Calculated properties

| Crystal | System | Theory | Remark | Harmonic free energy of adsorption at 10 Pa (200 °C) [eV] | Harmonic free energy of adsorption at 10 Pa (300 °C) [eV] | Harmonic free energy of adsorption at 10 Pa (400 °C) [eV] |
|---|---|---|---|---|---|---|
| adsorbed CH3CH2OH on Co(0001) | - | optB88-vdW//rev-vdW-DF2 | the same calculation in rev-vdW-DF2 missed its lab check on binding energies | 0.50 | 0.73 | 0.97 |
| Ru(tmm)(CO)3 adsorbed on Ru(10-11) | tmm: trimethylenemethane | optB88-vdW//rev-vdW-DF2 | the same calculation in rev-vdW-DF2 missed its lab check on binding energies | -2.60 | -2.29 | -1.98 |